First-principles data

OOH on EtCp-precovered Ru(0001) (1.9 EtCp/nm²) (periodic surface cell of 1.59 square nanometres) was studied in rev-vdW-DF2 (remark: an adsorbed state may be short-lived), where its nearest surface Ru distance from adsorbate O equals 1.96 Å, its O-O bond length of the adsorbed species equals 1.48 Å and its O-H bond length of the adsorbed species equals 1.00 Å.